DFT results

| Formula | Case | Functional | Remark | Result |
|---|---|---|---|---|
| bare Cu(110) | reaction MoCl5 → MoCl5* (between the inhibitors) at a full inhibitor layer of aniline (bound by aniline → C6H6N* + ½ H2; 3.7 per nm²), 1.08 nm² cell | rev-vdW-DF2//r2SCAN+rVV10 | not checked against measurements | reaction energy from the separated reactants to the adsorbed products -0.97 eV |
| monoclinic HfO$_2$($\bar{1}$11) hydroxylated to 2.3 OH/nm² at terminal sites and 2.3 OH/nm² at bridging sites | reaction Mo(CO)6 → MoC6O6* (in which the surface's O-H bond parts), 1.31 nm² periodic slab model | rev-vdW-DF2//r2SCAN+rVV10 | not checked against measurements | reaction energy from the separated reactants to the adsorbed products -0.75 eV |
| clean W(110) | reaction AlMe2(OiPr) → AlMe(OiPr)* + Me* (AlMe2(OiPr) = isopropoxodimethylaluminium) at a full inhibitor layer of butanethiol (bound by BuSH → C4H9S* + ½ H2; 6.1 per nm²), 1.48 nm² periodic slab model | rev-vdW-DF2//r2SCAN+rVV10 | not checked against measurements; the inhibitors move aside, over an unknown barrier | reaction energy from the separated reactants to the adsorbed products 2.95 eV |
| clean Co(0001) | reaction CoCp2 → C10H9Co* + H* (by C-H scission; CoCp2 = bis(cyclopentadienyl)cobalt) at a full inhibitor layer of acetic acid (bound by AcOH → C2H3O2* + ½ H2; 6.8 per nm²), 1.47 nm² periodic slab model | rev-vdW-DF2//r2SCAN+rVV10 | not checked against measurements; the inhibitors move aside, over an unknown barrier | reaction energy from the separated reactants to the adsorbed products 1.80 eV |
| methylated amorphous SiO2 (a model of SiOCH), with 2.8 Si-CH3 and 1.4 OH per nm², carrying the product of O-H* + CoCp2 → O-Co(C5H5)* + CpH | reaction Co(C5H5)* + H2 → CoH* + CpH, 1.45 nm² cell | ωB97M-V//r2SCAN+rVV10 | not checked against measurements; one patch of a glass that a learned potential made; the precursor's own reaction is doubtful; the slab may have a lower form | reaction energy from the separated reactants to the adsorbed products 0.90 eV; ΔE, separated reactants → separated products 1.95 eV; energy of desorption of the volatile product 1.05 eV |
| β-Si3N4(0001) with 6.0 Si-H and 6.0 NH per nm² | reaction N-H* + RuCp2 → N-Ru(C5H5)* + CpH (RuCp2 = bis(cyclopentadienyl)ruthenium), 1.50 nm² cell | r2SCAN+rVV10 | not checked against measurements; other bonds change too; the gaseous product is hardly bound there | reaction energy from the separated reactants to the adsorbed products 2.35 eV |
| model of the native oxide film on cobalt, wurtzite CoO(0001) with bridging OH at a surface density of 5.7 nm⁻² | reaction Ru(tmm)(CO)3 → Ru(tmm)(CO)2* + CO (Ru(tmm)(CO)3 = tricarbonyl(trimethylenemethane)ruthenium) at a full inhibitor layer of aniline (bound by aniline + OH* → C6H6N* + H2O; 3.6 per nm²), 1.40 nm² periodic slab model | HSE06-D3(BJ)//r2SCAN+rVV10 | not checked against measurements | reaction energy from the separated reactants to the adsorbed products 1.92 eV; ΔE, separated reactants → separated products 1.81 eV |
| bare cubic-phase TaN(100) with a distortion | reaction Hf(NEtMe)4 → C12H31HfN4* + H* (by C-H scission, with the H going to the surface's N; Hf(NEtMe)4 = tetrakis(ethylmethylamido)hafnium), 1.54 nm² periodic slab model | optB88-vdW//r2SCAN+rVV10 | not checked against measurements; a structure isn't fully relaxed; its electronic state is in doubt; the ideal slab's distortion is peculiar to this cell | reaction energy with the products still adsorbed and the surface annealed, referenced to the separated reactants -3.90 eV |